DFT results

compound; symmetry; functional; mean atoms-in-molecules (AIM) charge on Sr [e]; mean atoms-in-molecules (AIM) charge on Ni [e]; mean atoms-in-molecules (AIM) charge on Ge [e]
Sr2Ni12Ge7; P-6; DFT (r2SCAN); 1.32; -0.15; -0.12